{"compound": "monoclinic TiZnBi2O6", "space_group": "No. 8", "method": "r2SCAN+rVV10", "E_form [eV per atom]": -2.01}
{"compound": "tetragonal Rh2CeGeSi", "space_group": "No. 107", "method": "r2SCAN", "E_form [eV per atom]": -1.03}
{"compound": "tetragonal ordered Cd0.5Zn0.5GeP2", "space_group": "No. 82", "method": "the study of doping limits (r2SCAN, against HSE06's band edges)", "n-type Fermi-level limit below EC [eV]": 0.25, "p-type pinning energy relative to the VBM [eV]": 0.13, "minimum of the electron and hole doping limits [eV]": 0.13}
{"compound": "Ti5TaC3", "space_group": "C2/m", "method": "r2SCAN", "net magnetic moment μ [μB per atom]": 0.03}
{"compound": "rhombohedral BaSr2As2O8", "space_group": "No. 166", "method": "HSE06", "calculated minimum vertical gap between the valence and conduction bands [eV]": 6.14}
{"compound": "orthorhombic In2PtGd", "space_group": "No. 63", "method": "r2SCAN", "specific surface energy of the easiest face in its most favourable termination [J/m2]": 0.89, "work function of the most stable termination of the lowest-energy surface [eV]": 4.04}
{"compound": "hexagonal Re2N", "space_group": "No. 194", "system": "(0001) facet", "method": "the study of adsorption in the RPA (on RPBE's orbitals and structures)", "ΔE_RPA(top − best non-top site) for CO [eV]": -0.45}
{"compound": "triclinic Nb8CuLi3O22", "space_group": "No. 1", "method": "r2SCANh", "calculated energy gap [eV]": 2.69}